Computed values

Task: estimate the r2SCAN meta-GGA result for Cs3AgCoO4 in Immm.
Answer: formation energy -1.2 eV per atom

Task: estimate the r2SCAN meta-GGA result for CuSbF7 in Imma.
Answer: volume 16 Å3/atom

Task: estimate the r²SCAN+U+rVV10 result for Cr(AsF6)F2 in C2/c (remark: the magnetic order is undecided).
Answer: magnetization M 0.3 μ_B/atom

Q: What does r²SCAN+U give for Na2NiIO6 in C2?
A: The calculated density is 4.44 g cm⁻³ and the decomposition energy (negative if stable) is 46 meV/atom.

Task: estimate the r²SCAN linear response result for Ca3Mn2O7 in I4/mmm.
Answer: spin-wave bandwidth (linear response) 47 meV, Weiss temperature from linear-response exchange parameters -402 K and spin-wave speed c from linear-response exchange parameters 17.5 km/s

Q: What does r2SCAN meta-GGA give for CaLuPd6Ge in P2_1/m?
A: The volume is 18 Å3/atom.

Task: estimate the r2SCAN meta-GGA result for GaTaO3 in R-3.
Answer: magnetization M 0.0 μ_B/atom

Task: estimate the r²SCAN+U result for Co2VO5 in C2/c.
Answer: volume 12 Å3/atom

Q: What does r2SCAN meta-GGA give for LiYbInPb in Pmmm (no spin)?
A: The calculated density is 8.43 g cm⁻³, the atomization energy per atom is 2.68 eV per atom and the DOS at the Fermi level is 0.36 per eV per atom.

Q: What does GGA-PBE give for MgScO(BO3) in C2/m?
A: The computed Eg is 3.7 eV.

Task: estimate the r2SCAN meta-GGA result for TlCuZrS3 in Cmcm (no spin).
Answer: formation energy -1.2 eV per atom

Task: estimate the RPBE against the same mixture result for TaNCl in Pmmn (compare: mixture).
Answer: energy above the competing-phase mixture (RPBE) 58 meV/atom

Q: What does r²SCANh give for PbCuO2Br in Cmcm?
A: The computed Eg is 1.5 eV.

Task: estimate the r2SCAN meta-GGA result for Na2ZnS2 in Ibam.
Answer: magnetization M 0.0 μ_B/atom

Task: estimate the r2SCAN meta-GGA result for IrAuCd2H2 in P4/mmm.
Answer: volume 13 Å3/atom

Q: What does GGA-PBE give for EuGe in Pnma?
A: The magnetization M is 3.6 μ_B/atom.